First-principles data

Ti2TaNbCu8 (C2/m), +2% biaxial strain in the (010) plane
functional: GGA-PBEsol
remark: without LO-TO splitting
highest zone-center phonon frequency: 310 cm-1

HfTiTe₄ (P2/m, #10)
functional: r2SCAN+D3(BJ)
remark: without LO-TO splitting
highest zone-center phonon frequency: 243 cm-1